Simulation summary

[r2SCAN] Pu2C3-type lutetium sesquicarbide [I-43d, cubic]: D_calc = 10.13 g/cm³, energy above the convex hull of competing phases = 112 meV/atom, atomisation energy per atom = 6.67 eV/atom, density of states at the Fermi level = 0.23 per eV per atom [lab value: density = 9.88 g/cm³ (Pu2C3 type, X-ray density; prepared at 70 kbar, 1300 C, X-ray diffraction)]
[PBEsol+DMFT at 600 K, paramagnetic] rubidium lithium iron telluride (RbLiFeTe2) [I-4m2, tetragonal], kelvin: 600: paramagnetic DFT+DMFT gap = 1.6 eV, largest PM-state long-lived site magnetic moment along one axis calculated with DMFT = 3.8 Bohr magnetons, maximum instantaneous local moment along a single axis (DMFT) = 3.85 Bohr magnetons
[PBE] gallium vanadium tungsten oxide (GaVWO7) [Pm, monoclinic]: ΔEf = -2.09 eV/atom
[r2SCAN] KAlH4 [P3221]: ΔEf = -0.25 eV/atom [lab value: KAlH4 (Pnma): formation enthalpy = -0.3173 eV/atom (single crystal, 298 K)]